Relaxed structures from a DFT study of these cases:
- an O vacancy with added H near the interface of SiO2 on the polar faces of GaN
- an O vacancy near the interface of SiO2 on the polar faces of GaN

They can include metastable forms and reference structures, such as a clean host or a free molecule. Learned potentials proposed many of the starting structures, and made any amorphous part.

A periodic cell (Ga79H7N75O72Si33, net moment 1 μB), relaxed in r2SCAN:
266
Lattice="11.4786 0 0 -0.4415 11.4701 0 0.483 -0.349 25.1699" pbc="T T T"
N 2.286 8.842 0.367
N 8.46 7.232 0.491
N 4.574 11.115 0.588
N 9.395 4.206 0.663
N 6.244 4.902 0.682
N 3.257 5.777 0.659
N 0.123 6.503 0.696
N 5.414 8.012 0.718
N 1.891 0.489 0.823
N 1.016 3.493 0.815
N 10.706 9.594 0.804
N 7.716 10.368 0.808
N 10.313 1.204 0.871
N 7.2 1.937 0.852
N 4.12 2.74 0.946
Ga 4.061 9.354 1.219
Ga 8.03 5.456 1.255
Ga 1.868 7.083 1.272
Ga 10.259 7.764 1.256
Ga 7.202 8.569 1.332
Ga 1.023 10.113 1.311
Ga 6.751 0.125 1.369
Ga 3.716 0.899 1.366
Ga 8.98 2.45 1.417
Ga 2.77 4.021 1.398
Ga 11.13 4.762 1.353
Ga 5.015 6.217 1.414
Ga 0.557 1.726 1.494
Ga 5.89 3.199 1.5
Ga 9.445 10.91 1.48
N 8.056 5.505 3.226
N 1.9 7.056 3.228
N 10.25 7.787 3.227
N 4.084 9.325 3.2
N 6.749 0.132 3.316
N 3.677 0.903 3.317
N 2.767 3.996 3.326
N 11.147 4.737 3.297
N 4.991 6.256 3.318
N 7.191 8.549 3.268
N 1.022 10.082 3.254
N 0.581 1.691 3.4
N 8.95 2.45 3.358
N 5.873 3.206 3.403
N 9.414 10.86 3.393
Ga 0.117 6.534 3.909
Ga 8.506 7.271 3.938
Ga 5.414 8.062 3.928
Ga 2.345 8.827 3.933
Ga 10.738 9.555 3.945
Ga 1.909 0.389 3.967
Ga 10.285 1.182 4.022
Ga 7.191 1.91 4.002
Ga 4.085 2.697 3.993
Ga 1.003 3.488 3.99
Ga 9.376 4.249 3.958
Ga 6.323 5 3.994
Ga 3.213 5.777 3.956
Ga 7.634 10.329 3.973
Ga 4.543 11.089 3.959
N 1.894 0.384 5.904
N 7.173 1.919 5.926
N 4.078 2.698 5.93
N 0.999 3.466 5.91
N 9.371 4.248 5.897
N 6.307 5.004 5.921
N 3.228 5.765 5.883
N 0.127 6.526 5.863
N 8.504 7.278 5.887
N 5.425 8.052 5.877
N 2.347 8.83 5.873
N 10.747 9.561 5.884
N 7.634 10.327 5.912
N 4.545 11.092 5.902
N 10.285 1.168 5.954
Ga 8.937 2.454 6.541
Ga 11.149 4.734 6.534
Ga 1.907 7.044 6.515
Ga 10.269 7.795 6.541
Ga 6.752 0.129 6.575
Ga 3.653 0.893 6.56
Ga 0.595 1.675 6.57
Ga 5.857 3.217 6.564
Ga 2.751 3.996 6.563
Ga 8.055 5.511 6.602
Ga 4.984 6.278 6.583
Ga 7.184 8.549 6.579
Ga 4.112 9.312 6.575
Ga 1.017 10.081 6.583
Ga 9.413 10.821 6.551
N 1.931 7.043 8.427
N 6.762 0.131 8.512
N 3.646 0.891 8.496
N 0.605 1.664 8.515
N 8.92 2.449 8.459
N 5.843 3.224 8.498
N 2.719 4.002 8.491
N 11.141 4.711 8.468
N 4.988 6.272 8.528
N 10.262 7.793 8.483
N 7.192 8.552 8.527
N 4.129 9.306 8.512
N 1.022 10.084 8.54
N 9.437 10.806 8.488
N 8.033 5.503 8.553
Ga 10.267 1.167 9.023
Ga 0.165 6.52 9.008
Ga 7.16 1.936 9.138
Ga 4.049 2.714 9.071
Ga 9.372 4.215 9.139
Ga 1.911 0.385 9.23
Ga 0.977 3.454 9.192
Ga 3.217 5.77 9.182
Ga 8.505 7.284 9.207
Ga 2.363 8.796 9.178
Ga 10.756 9.538 9.213
Ga 7.67 10.334 9.169
Ga 4.541 11.095 9.16
Ga 6.257 4.986 9.25
Ga 5.44 8.039 9.251
N 10.232 1.174 10.897
N 0.222 6.508 10.871
N 3.982 2.749 10.95
N 7.131 1.95 11.078
N 9.357 4.196 11.073
N 3.228 5.753 11.099
N 2.384 8.788 11.083
N 7.737 10.358 11.11
N 4.541 11.135 11.091
N 0.9 3.419 11.206
N 8.516 7.26 11.18
N 5.49 8.032 11.209
N 10.791 9.482 11.24
N 1.926 0.392 11.278
N 6.214 4.944 11.257
Ga 11.108 4.834 11.611
Ga 6.775 0.142 11.686
Ga 3.763 1.014 11.714
Ga 0.438 1.557 11.701
Ga 8.919 2.404 11.675
Ga 5.719 3.106 11.725
Ga 10.353 7.594 11.663
Ga 9.532 10.892 11.683
Ga 2.721 3.995 11.794
Ga 8.014 5.442 11.771
Ga 1.907 7.014 11.778
Ga 7.244 8.606 11.876
Ga 4.124 9.334 11.879
Ga 1.121 10.002 11.91
Ga 4.916 6.288 11.955
O 10.642 6.013 13.075
O 10.943 0.306 13.195
O 4.892 2.037 13.205
H 2.712 3.938 13.32
H 1.69 6.898 13.286
O 8.958 2.006 13.447
O 6.697 -0.087 13.451
O 8.178 5.298 13.567
O 7.412 8.964 13.668
O 1.412 9.741 13.684
O 4.772 6.357 13.797
Si 9.601 5.566 14.25
Si 9.819 0.919 14.264
Si 7.071 10.376 14.394
Si 4.958 2.399 14.805
O 8.494 11.125 14.795
O 6.053 3.617 14.89
Si 2.36 9.478 14.944
O 10.11 4.248 15.014
O 3.124 8.054 14.988
O 3.499 10.645 15.014
Si 3.916 6.656 15.131
O 3.498 2.879 15.313
O 9.61 6.823 15.281
O 2.813 5.461 15.363
O 10.581 1.665 15.485
O 0.965 3.494 15.697
O 6.083 10.228 15.693
O 5.416 1.185 15.764
Si 2.489 3.984 15.921
Si 10.879 3.189 15.952
Si 4.724 11.063 15.986
O 7.363 5.814 16.057
Si 6.773 4.284 16.177
O 1.498 9.567 16.309
Si 8.508 6.928 16.442
O 4.783 6.754 16.553
O 7.897 3.264 16.726
O 8.162 8.503 16.675
O 10.461 9.894 16.876
O 5.625 4.406 17.325
O 10.346 3.317 17.502
O 2.645 4.011 17.517
Si 0.459 9.591 17.502
Si 8.983 9.642 17.496
O 4.258 10.777 17.521
O 8.055 10.952 17.714
Si 5.258 5.899 17.861
O 9.103 6.459 17.879
Si 8.813 3.177 18.065
O 0.462 8.155 18.29
O 0.898 10.778 18.548
O 6.579 6.398 18.72
O 8.55 1.802 18.864
Si 2.72 4.818 18.888
O 4.041 5.764 18.924
Si 7.989 0.299 19.03
O 9.35 9.185 19.021
Si 4.874 -0.227 19.052
O 8.352 4.343 19.11
O 1.413 5.748 19.123
Si 8.123 5.951 19.066
O 6.403 0.247 19.235
O 3.987 1.113 19.332
Si 0.958 7.247 19.533
O 2.845 3.631 19.977
O 4.012 9.996 20.046
Si 1.19 -0.193 20.085
O 2.275 7.957 20.15
Si 3.122 2.08 20.299
O 1.676 1.331 20.385
Si 9.426 10.089 20.369
O 8.144 11.064 20.375
O 8.591 6.603 20.469
O 10.685 11.093 20.504
O 11.237 7.087 20.642
Si 2.835 9.264 20.909
O 1.64 10.339 21.052
Si 9.776 7.345 21.286
O 9.501 8.93 21.481
O 4.025 2.288 21.662
O 5.322 0.029 22.378
O 3.141 8.72 22.439
H 4.476 4.05 22.636
Si 4.847 1.487 22.8
O 9.668 6.757 22.828
O 4.903 4.681 23.251
O 2.492 5.652 23.419
O 5.494 8.81 23.44
O 5.997 2.406 23.5
O 11.188 4.59 23.538
O 9.828 2.256 23.568
O 8.453 4.444 23.569
O 0.859 7.841 23.572
O 1.114 1.229 23.714
O 6.968 6.493 23.668
O 7.705 -0.317 23.752
O 8.21 8.624 23.78
Si 2.169 8.745 23.753
O 1.73 10.296 23.788
Ga 5.538 10.58 23.787
O 9.863 10.658 23.774
O 3.686 1.153 23.931
Ga 6.7 4.096 23.933
Ga 0.739 6.036 23.905
Si 8.52 7.055 23.93
Si 9.874 3.789 24.015
Ga 10.851 0.884 24.077
Si 3.921 5.78 24.095
Si 5.653 7.416 24.147
Si 2.324 0.351 24.25
Si 8.409 10.154 24.208
H 7.661 1.553 24.997
H 1.469 3.06 24.965
H 11.131 9.327 24.955
H 4.673 2.39 25.104

A periodic cell (Ga79H7N75O72Si33, charge -1), relaxed in r2SCAN:
266
Lattice="11.4786 0 0 -0.4415 11.4701 0 0.483 -0.349 25.1699" pbc="T T T"
N 2.348 8.866 0.378
N 8.525 7.117 0.454
N 3.295 5.807 0.647
N 5.573 8.075 0.619
N 4.604 11.15 0.578
N 9.448 4.172 0.718
N 6.304 4.896 0.695
N 0.179 6.484 0.706
N 1.912 0.49 0.795
N 1.067 3.494 0.814
N 10.748 9.572 0.781
N 7.767 10.373 0.834
N 10.344 1.192 0.85
N 7.238 1.94 0.869
N 4.155 2.746 0.929
Ga 10.318 7.735 1.241
Ga 4.133 9.355 1.157
Ga 5.072 6.272 1.306
Ga 1.933 7.102 1.264
Ga 1.075 10.11 1.294
Ga 6.779 0.13 1.387
Ga 3.732 0.909 1.357
Ga 2.824 4.046 1.396
Ga 11.198 4.755 1.395
Ga 8.076 5.409 1.354
Ga 7.34 8.542 1.362
Ga 0.595 1.73 1.472
Ga 9.018 2.415 1.457
Ga 5.92 3.196 1.509
Ga 9.505 10.899 1.483
N 5.056 6.286 3.245
N 1.953 7.072 3.218
N 10.303 7.789 3.215
N 4.155 9.329 3.158
N 1.074 10.091 3.241
N 6.804 0.139 3.325
N 3.724 0.911 3.305
N 2.826 4.012 3.321
N 11.2 4.741 3.319
N 8.115 5.499 3.276
N 7.275 8.548 3.279
N 0.629 1.703 3.379
N 9.006 2.446 3.377
N 5.928 3.214 3.405
N 9.476 10.866 3.39
Ga 3.282 5.804 3.925
Ga 0.18 6.546 3.91
Ga 5.476 8.073 3.911
Ga 2.411 8.842 3.912
Ga 10.797 9.558 3.947
Ga 4.593 11.092 3.948
Ga 1.955 0.399 3.959
Ga 10.348 1.183 4.038
Ga 7.244 1.919 4.022
Ga 4.138 2.704 3.988
Ga 1.065 3.492 3.994
Ga 9.438 4.238 3.996
Ga 6.357 5.018 3.99
Ga 8.578 7.272 3.968
Ga 7.699 10.341 3.985
N 1.947 0.404 5.89
N 7.244 1.936 5.941
N 4.147 2.714 5.915
N 1.062 3.483 5.907
N 9.43 4.25 5.921
N 6.365 5.021 5.917
N 3.297 5.796 5.856
N 0.188 6.546 5.856
N 8.569 7.286 5.904
N 5.493 8.072 5.866
N 2.413 8.852 5.857
N 10.802 9.578 5.884
N 7.702 10.345 5.92
N 4.605 11.108 5.893
N 10.35 1.182 5.958
Ga 3.705 0.914 6.546
Ga 2.824 4.021 6.535
Ga 11.21 4.755 6.54
Ga 1.968 7.064 6.5
Ga 6.814 0.147 6.577
Ga 0.653 1.693 6.59
Ga 9.012 2.455 6.588
Ga 5.923 3.232 6.57
Ga 8.117 5.518 6.621
Ga 5.049 6.298 6.573
Ga 10.335 7.812 6.553
Ga 7.252 8.567 6.582
Ga 4.173 9.33 6.567
Ga 1.076 10.103 6.575
Ga 9.48 10.849 6.582
N 2.812 4.042 8.447
N 1.985 7.07 8.417
N 6.828 0.158 8.512
N 3.701 0.926 8.472
N 0.675 1.7 8.517
N 9.011 2.452 8.506
N 5.926 3.244 8.502
N 11.196 4.748 8.459
N 5.064 6.3 8.519
N 10.32 7.816 8.485
N 7.262 8.575 8.532
N 4.192 9.333 8.521
N 1.078 10.112 8.525
N 9.499 10.849 8.514
N 8.1 5.518 8.573
Ga 0.217 6.542 9.023
Ga 4.117 2.745 9.051
Ga 2.397 8.825 9.144
Ga 4.6 11.159 9.115
Ga 10.379 1.193 9.153
Ga 7.243 1.956 9.165
Ga 1.064 3.505 9.173
Ga 9.449 4.224 9.173
Ga 3.284 5.799 9.16
Ga 8.575 7.302 9.217
Ga 5.522 8.052 9.221
Ga 10.81 9.569 9.214
Ga 7.736 10.365 9.192
Ga 1.961 0.424 9.263
Ga 6.323 5.003 9.257
N 4.062 2.78 10.925
N 0.267 6.564 10.888
N 10.391 1.197 11.035
N 7.203 1.964 11.105
N 1.032 3.567 11.1
N 9.428 4.2 11.111
N 3.311 5.824 11.063
N 2.443 8.824 11.087
N 7.779 10.375 11.121
N 4.597 11.188 11.063
N 8.566 7.284 11.192
N 5.541 8.077 11.234
N 10.843 9.504 11.197
N 1.995 0.417 11.26
N 6.268 4.979 11.268
Ga 4.195 9.392 11.488
Ga 11.194 4.859 11.63
Ga 6.847 0.167 11.726
Ga 3.774 1.063 11.724
Ga 9.031 2.381 11.748
Ga 5.782 3.122 11.713
Ga 2.797 4.053 11.748
Ga 10.405 7.646 11.674
Ga 9.582 10.901 11.738
Ga 8.081 5.453 11.773
Ga 1.961 7.028 11.772
Ga 7.323 8.64 11.909
Ga 1.129 10.076 11.874
Ga 0.608 1.776 12.04
Ga 4.957 6.304 11.972
O 10.685 6.01 13.111
O 4.906 2.01 13.185
H 2.925 4.058 13.268
H 1.783 6.876 13.278
O 6.036 11.104 13.399
O 8.792 1.809 13.464
O 10.086 11.227 13.464
O 8.191 5.321 13.571
O 1.36 9.608 13.613
O 7.423 8.895 13.726
O 4.723 6.448 13.806
Si 9.623 5.537 14.257
Si 9.599 0.73 14.364
Si 6.902 10.251 14.458
Si 4.913 2.365 14.784
O 5.996 3.593 14.895
Si 2.23 9.45 14.933
O 3.346 10.643 14.946
O 10.072 4.171 14.979
Si 3.839 6.646 15.143
O 3.027 8.046 15.075
O 8.101 11.172 15.081
O 3.456 2.841 15.305
O 2.754 5.419 15.315
O 9.606 6.753 15.342
O 10.457 1.562 15.485
O 5.369 1.115 15.704
O 0.911 3.398 15.694
O 5.831 10.032 15.68
Si 10.816 3.082 15.907
Si 2.422 3.94 15.89
Si 4.572 11.013 15.939
O 7.307 5.777 16.067
Si 6.711 4.252 16.186
O 1.327 9.625 16.258
Si 8.457 6.881 16.451
O 4.703 6.7 16.571
O 7.831 3.226 16.725
O 8.066 8.449 16.664
O 10.294 9.933 16.871
O 5.565 4.363 17.338
O 10.289 3.252 17.47
O 2.58 4.032 17.485
Si 0.303 9.628 17.465
Si 8.825 9.628 17.486
O 4.088 10.798 17.475
O 7.832 10.878 17.74
Si 5.181 5.849 17.881
O 9.029 6.444 17.91
Si 8.764 3.131 18.048
O 0.343 8.178 18.221
O 0.736 10.795 18.533
O 6.507 6.339 18.746
O 8.485 1.755 18.847
Si 2.609 4.824 18.866
O 3.961 5.725 18.941
Si 4.705 -0.143 18.982
Si 7.823 0.294 19.023
O 9.215 9.178 19.016
O 8.316 4.298 19.106
O 1.318 5.792 19.065
Si 8.055 5.903 19.083
O 6.232 0.342 19.193
O 3.789 1.183 19.197
Si 0.866 7.293 19.467
O 2.631 3.637 19.955
O 3.856 10.103 19.997
Si 1.028 -0.192 20.076
O 2.187 8.005 20.071
Si 2.963 2.094 20.256
O 1.526 1.321 20.379
Si 9.258 10.091 20.357
O 7.957 11.044 20.375
O 8.529 6.542 20.501
O 10.516 11.098 20.494
O 11.148 7.177 20.585
Si 2.721 9.315 20.851
O 1.467 10.321 21.035
Si 9.696 7.374 21.26
O 9.315 8.934 21.481
O 3.915 2.229 21.565
O 5.313 0.109 22.337
O 3.148 8.794 22.338
Si 4.781 1.566 22.733
O 9.713 6.824 22.816
O 4.978 4.835 23.344
O 5.388 8.896 23.441
O 5.979 2.424 23.451
O 11.116 4.609 23.526
O 2.329 4.998 23.541
O 1.069 7.69 23.531
O 9.745 2.264 23.608
O 7.022 6.499 23.562
O 1.069 1.147 23.669
O 8.525 4.648 23.72
Si 2.293 8.704 23.73
O 9.813 10.615 23.743
O 7.691 -0.245 23.804
H 3.869 6.998 23.764
O 1.763 10.243 23.798
Ga 5.495 10.708 23.769
O 3.651 1.177 23.892
Ga 0.814 5.925 23.933
Si 8.637 6.368 23.907
O 7.939 8.648 23.861
Ga 6.503 4.134 23.971
Si 3.741 5.549 24.025
Ga 10.811 0.854 24.064
Si 9.919 3.761 24.113
Si 6.454 7.946 24.086
Si 2.318 0.322 24.216
Si 8.361 10.18 24.24
H 11.171 9.314 24.933
H 7.704 1.556 25.015
H 1.551 3.124 24.96
H 4.701 2.388 25.085

A periodic cell (Ga79H7N75O72Si33, charge -1), relaxed in r2SCAN:
266
Lattice="11.4786 0 0 -0.4415 11.4701 0 0.483 -0.349 25.1699" pbc="T T T"
N 2.301 8.864 0.35
N 8.476 7.259 0.484
N 9.415 4.231 0.648
N 3.278 5.803 0.649
N 4.595 11.143 0.576
N 6.263 4.927 0.668
N 0.14 6.526 0.689
N 5.433 8.043 0.707
N 1.911 0.511 0.81
N 7.222 1.962 0.837
N 1.038 3.518 0.802
N 10.726 9.622 0.795
N 7.736 10.398 0.797
N 10.334 1.229 0.858
N 4.146 2.765 0.933
Ga 4.078 9.383 1.215
Ga 11.151 4.785 1.349
Ga 8.051 5.48 1.251
Ga 1.886 7.108 1.266
Ga 10.278 7.791 1.254
Ga 7.221 8.599 1.332
Ga 1.044 10.136 1.31
Ga 6.771 0.153 1.368
Ga 3.738 0.924 1.36
Ga 9.003 2.476 1.411
Ga 2.794 4.046 1.389
Ga 5.038 6.245 1.406
Ga 0.578 1.751 1.485
Ga 5.917 3.225 1.493
Ga 9.465 10.936 1.477
N 8.087 5.532 3.217
N 1.929 7.086 3.216
N 10.277 7.818 3.22
N 4.113 9.354 3.193
N 1.05 10.11 3.248
N 6.78 0.162 3.311
N 3.708 0.931 3.306
N 8.983 2.477 3.345
N 2.799 4.026 3.313
N 11.175 4.764 3.288
N 5.025 6.286 3.309
N 7.221 8.58 3.265
N 0.61 1.72 3.385
N 5.911 3.233 3.392
N 9.442 10.89 3.385
Ga 3.244 5.81 3.945
Ga 0.146 6.563 3.901
Ga 8.536 7.298 3.937
Ga 5.445 8.093 3.928
Ga 2.375 8.856 3.929
Ga 10.764 9.585 3.947
Ga 1.938 0.42 3.962
Ga 10.316 1.211 4.023
Ga 7.229 1.94 4.005
Ga 4.122 2.725 3.982
Ga 1.033 3.516 3.984
Ga 9.406 4.273 3.96
Ga 6.357 5.027 3.991
Ga 7.667 10.36 3.979
Ga 4.575 11.118 3.957
N 0.164 6.56 5.848
N 1.929 0.418 5.891
N 10.326 1.199 5.946
N 7.225 1.949 5.927
N 4.128 2.729 5.91
N 1.039 3.499 5.899
N 9.406 4.269 5.894
N 6.351 5.031 5.917
N 3.269 5.806 5.868
N 8.541 7.303 5.883
N 5.467 8.085 5.877
N 2.387 8.863 5.868
N 10.778 9.597 5.882
N 7.677 10.358 5.915
N 4.585 11.123 5.899
Ga 3.686 0.93 6.549
Ga 2.801 4.028 6.536
Ga 11.184 4.769 6.528
Ga 1.94 7.075 6.506
Ga 10.308 7.826 6.54
Ga 6.796 0.163 6.575
Ga 0.629 1.707 6.581
Ga 8.992 2.475 6.574
Ga 5.906 3.242 6.566
Ga 8.101 5.535 6.611
Ga 5.029 6.306 6.572
Ga 7.23 8.581 6.58
Ga 4.15 9.344 6.573
Ga 1.052 10.118 6.578
Ga 9.455 10.867 6.575
N 2.796 4.046 8.446
N 11.178 4.755 8.447
N 1.966 7.076 8.421
N 6.811 0.166 8.51
N 3.684 0.934 8.475
N 0.657 1.707 8.508
N 8.993 2.46 8.493
N 5.911 3.248 8.499
N 5.047 6.304 8.518
N 10.301 7.825 8.476
N 7.244 8.582 8.531
N 4.173 9.34 8.526
N 1.061 10.121 8.525
N 9.48 10.858 8.508
N 8.086 5.526 8.564
Ga 0.197 6.549 9.017
Ga 10.361 1.202 9.147
Ga 4.102 2.751 9.054
Ga 2.377 8.832 9.146
Ga 4.584 11.167 9.117
Ga 7.23 1.962 9.164
Ga 1.046 3.51 9.166
Ga 9.433 4.229 9.164
Ga 3.266 5.804 9.158
Ga 8.558 7.308 9.212
Ga 5.505 8.057 9.22
Ga 10.792 9.577 9.207
Ga 7.719 10.372 9.19
Ga 1.943 0.433 9.265
Ga 6.31 5.008 9.251
N 4.052 2.782 10.929
N 0.252 6.566 10.883
N 10.378 1.198 11.028
N 7.194 1.962 11.105
N 1.022 3.569 11.088
N 9.416 4.198 11.1
N 3.299 5.824 11.062
N 2.428 8.825 11.088
N 7.764 10.375 11.12
N 4.586 11.188 11.065
N 8.553 7.283 11.192
N 5.527 8.075 11.236
N 10.833 9.507 11.192
N 1.983 0.418 11.259
N 6.261 4.978 11.261
Ga 4.18 9.392 11.485
Ga 11.185 4.854 11.62
Ga 6.835 0.166 11.733
Ga 3.761 1.063 11.724
Ga 9.023 2.381 11.745
Ga 5.773 3.121 11.711
Ga 2.781 4.053 11.747
Ga 10.393 7.652 11.66
Ga 9.57 10.904 11.729
Ga 8.075 5.449 11.77
Ga 1.947 7.027 11.769
Ga 7.31 8.64 11.909
Ga 1.118 10.079 11.88
Ga 4.949 6.296 11.967
Ga 0.596 1.783 12.057
O 10.695 5.975 13.111
O 4.906 1.988 13.184
H 2.905 4.059 13.267
H 1.772 6.87 13.275
O 6.028 11.096 13.406
O 8.79 1.801 13.462
O 10.078 11.212 13.456
O 8.198 5.287 13.566
O 1.378 9.611 13.621
O 7.412 8.886 13.727
O 4.74 6.384 13.808
Si 9.631 5.507 14.251
Si 9.598 0.719 14.358
Si 6.899 10.244 14.462
Si 4.92 2.336 14.784
O 6.011 3.556 14.894
Si 2.249 9.415 14.935
O 10.07 4.151 14.998
O 3.071 8.021 15.034
O 3.343 10.624 14.995
Si 3.859 6.611 15.141
O 8.101 11.164 15.08
O 3.459 2.818 15.288
O 2.762 5.399 15.345
O 9.614 6.734 15.323
O 10.464 1.541 15.481
O 5.364 1.095 15.726
O 0.916 3.383 15.711
O 5.84 10.021 15.695
Si 10.821 3.058 15.914
Si 2.433 3.909 15.894
Si 4.578 10.992 15.974
O 7.322 5.745 16.061
Si 6.732 4.217 16.181
O 1.354 9.513 16.273
Si 8.473 6.853 16.44
O 4.719 6.676 16.573
O 7.845 3.188 16.729
O 8.092 8.423 16.659
O 10.343 9.89 16.895
O 5.585 4.333 17.333
O 10.299 3.213 17.481
O 2.62 3.955 17.492
Si 0.349 9.576 17.492
Si 8.863 9.588 17.489
O 4.114 10.765 17.518
O 7.889 10.852 17.747
Si 5.208 5.819 17.874
O 9.053 6.405 17.891
Si 8.774 3.095 18.057
O 0.375 8.149 18.297
O 0.824 10.765 18.523
O 6.531 6.314 18.739
O 8.487 1.725 18.865
Si 2.648 4.765 18.86
O 3.994 5.675 18.943
Si 4.762 -0.23 19.039
Si 7.879 0.241 19.046
O 1.352 5.723 19.047
O 9.239 9.121 19.013
O 8.327 4.27 19.105
Si 8.082 5.877 19.073
O 6.29 0.234 19.243
O 3.887 1.12 19.3
Si 0.904 7.211 19.501
O 2.692 3.589 19.971
O 3.896 10.007 20.044
Si 1.096 -0.247 20.073
O 2.241 7.893 20.114
Si 3.032 2.053 20.303
Si 9.331 10.04 20.347
O 1.615 1.253 20.434
O 8.032 10.996 20.39
O 10.575 11.071 20.445
O 8.559 6.531 20.477
O 11.203 7.036 20.629
Si 2.748 9.215 20.886
O 1.491 10.22 21.026
Si 9.742 7.302 21.272
O 9.463 8.887 21.459
O 3.984 2.283 21.63
O 5.318 0.051 22.367
O 3.111 8.689 22.405
H 4.482 4.087 22.63
Si 4.838 1.512 22.771
O 9.659 6.754 22.827
O 4.912 4.721 23.236
O 5.992 2.443 23.445
O 2.501 5.693 23.414
O 5.484 8.838 23.425
O 9.854 2.278 23.549
O 11.2 4.616 23.52
O 8.461 4.448 23.552
O 0.846 7.875 23.579
O 7.717 -0.296 23.733
O 1.128 1.239 23.697
O 6.976 6.521 23.661
Si 2.174 8.759 23.746
O 8.218 8.65 23.773
O 1.789 10.326 23.756
Ga 5.547 10.609 23.777
O 9.873 10.68 23.751
O 3.695 1.197 23.923
Ga 6.708 4.119 23.921
Ga 0.744 6.064 23.903
Si 8.526 7.082 23.931
Si 9.888 3.81 24.002
Ga 10.867 0.903 24.07
Si 3.932 5.816 24.089
Si 5.662 7.448 24.139
Si 2.344 0.375 24.241
Si 8.422 10.181 24.2
H 11.151 9.35 24.946
H 7.688 1.576 24.983
H 1.49 3.088 24.952
H 4.698 2.412 25.091
